DFT results

orthorhombic MgBaSi [Pnma]; HSE; E_form -0.4 eV per atom
tetragonal Ga2RaGe2 [I4/mmm]; r2SCAN+rVV10; E_form -0.4 eV per atom